DFT results

1. clean Ir(111), surface Ir atom (bonded to 9 Ir, and to S of the adsorbate; 0.1 Å above the adsorbate-free surface's top heavy atom; one of 3 alike) beside reacted COS (split into CO (on Ir) and S (on Ir)), θ = 0.98 nm⁻²: r2SCAN+rVV10 (remark: other products may be lower) shortest Ir-Ir bond distance 2.68 Å, Ir-Ir bond length (max) 2.80 Å, Ir–S bond length to the adsorbate 2.30 Å